Computed values

1. SrCuO2 [Cmcm]: HSE06 net magnetic moment 0.25 μB/atom